Simulation summary

Crystal, Symmetry, Case, Method, Result
TaW3, P4/mmm, -, HSE06, DOS within ~0.4 eV of E_F 0.327 states/eV per atom
Y4Co2Pd, "C2/m, #12", -, vdW-DF-C09, DOS within ~0.4 eV of E_F 0.652 states/eV per atom
Co4CuSe8, "F-43m, #216", -, PBEsol, DOS within ~0.4 eV of E_F 0.542 states/eV per atom; isotropic shear modulus μ (Hill approximation) 19.97 GPa; Young's modulus (Voigt–Reuss–Hill average) 54.60 GPa; C11 98.98 GPa; C12 53.43 GPa; C44 18.29 GPa
La8AsTe4S3, "R-3m, #166", "neutral arsenic antisite on the sulfur site, cell size N_atoms = 32", HSE06, DOS within ~0.4 eV of E_F 0.351 states/eV per atom
Hf2CoAl8, "P4/mmm, #123", -, OFR2, DOS within ~0.4 eV of E_F 0.364 states/eV per atom
TaPdCu4, F-43m, "neutral Cu vacancy, 24-atom cell", r2SCAN+SOC, DOS within ~0.4 eV of E_F 0.425 states/eV per atom
ScCu4Sn, "F-43m, #216", "lithium substitutional on copper, sublattice concentration 1/16", GAM, DOS within ~0.4 eV of E_F 0.544 states/eV per atom
MgMoRh2, P4/mmm, "neutral Rh vacancy, 32-atom cell", HSE06, DOS within ~0.4 eV of E_F 0.533 states/eV per atom
Ta3MoZn8, "P3m1, #156", -, r2SCAN+SOC, DOS within ~0.4 eV of E_F 0.348 states/eV per atom
Ge2SbSe3, "P2_1/m, #11", -, r2SCAN, DOS within ~0.4 eV of E_F 0.204 states/eV per atom
Hf5Ta2C7, "C2/m, #12", "boron substitutional on carbon (site 4 of 4), sublattice concentration 1/21", BEEF-vdW, DOS within ~0.4 eV of E_F 0.226 states/eV per atom
Zr6AgIn, Pm-3, "neutral In vacancy, 32-atom cell", r2SCAN, DOS within ~0.4 eV of E_F 1.034 states/eV per atom
ScCo2NiC, P4/mmm, -, PBEsol, DOS within ~0.4 eV of E_F 0.681 states/eV per atom
Hf2ScRh2In3, "Ama2, #40", -, vdW-DF-C09, DOS within ~0.4 eV of E_F 0.543 states/eV per atom
Sc2ZrNi4Si4, "Immm, #71", "germanium substitutional on silicon (9-fold site), 25% Ge substitution", AM05, DOS within ~0.4 eV of E_F 0.516 states/eV per atom
GaAlNP, "P-4m2, #115", "lead substitutional on aluminum, sublattice concentration 1/8", HISS, DOS within ~0.4 eV of E_F 0.050 states/eV per atom